Calculated properties

HSE predicts that Al4Ga3PdCa2 (space group No. 115) (remark: without LO-TO splitting) has a highest zone-center phonon of 338 cm⁻¹.

r²SCAN predicts that HgCd5Se4Te2 (space group No. 156) (remark: without LO-TO splitting) has a highest zone-center phonon of 193 cm⁻¹.

MACE-MPA-0 (machine-learned potential) gives TlAgNaPO4 (space group No. 82) (remark: without LO-TO splitting) a highest zone-center phonon of 898 cm⁻¹.

SevenNet-l3i5 (machine-learned potential) gives NiV2ZrSi2 (space group No. 166) (remark: doubtful: it relaxed to a cell whose proportions differ from the given one's by over 8%; without LO-TO splitting) a highest zone-center phonon of 387 cm⁻¹.

WC predicts that AgCaTe2 (space group No. 123) (remark: without LO-TO splitting) has a highest zone-center phonon of 221 cm⁻¹.

GGA-PBEsol gives ULi2O3 (space group No. 12) (remark: without LO-TO splitting) a highest zone-center phonon of 550 cm⁻¹.

rev-vdW-DF2 predicts that TeAsI (space group No. 156) (remark: without LO-TO splitting) has a highest zone-center phonon of 210 cm⁻¹.

GGA-PBEsol predicts that YGa3 (space group Pm-3m) (remark: without LO-TO splitting) has a highest zone-center phonon of 212 cm⁻¹.

GGA-PBEsol gives PtTa2Si2 (space group No. 71) (remark: without LO-TO splitting) a highest zone-center phonon of 528 cm⁻¹.

HSE predicts that an isolated sheet of ordered W0.5Mo0.5S1.5Se0.5 (-2% uniaxial strain in its plane, at right angles to a shortest lattice vector) (remark: without LO-TO splitting) has a highest zone-center phonon of 465 cm⁻¹.

SevenNet-0+D3(BJ) (machine-learned potential) gives ZnLiNaSe2 (space group No. 156) (remark: without LO-TO splitting) a highest zone-center phonon of 339 cm⁻¹.

MACE-MPA-0 (machine-learned potential) gives Ta5WCo4 (space group P4/mmm) (remark: without LO-TO splitting) a highest zone-center phonon of 164 cm⁻¹.

MACE-MPA-0 (machine-learned potential) gives MoCrMgO6 (space group No. 8) (remark: without LO-TO splitting) a highest zone-center phonon of 884 cm⁻¹.

PET-OMat-S (machine-learned potential) gives Sc3Co2Zn (space group P4/mmm) (remark: not the ground state; without LO-TO splitting) a highest zone-center phonon of 282 cm⁻¹.

PET-MAD-S 1.6 (machine-learned potential) gives ZnTiH6 (space group Fm-3m) (remark: without LO-TO splitting) a highest zone-center phonon of 1852 cm⁻¹.

HSE predicts that AuSrSe2 (space group No. 12) (remark: doubtful: the cells may differ in a second way, such as a distortion that only some of them made, so their differences needn't come from the stated change; without LO-TO splitting) has a highest zone-center phonon of 210 cm⁻¹.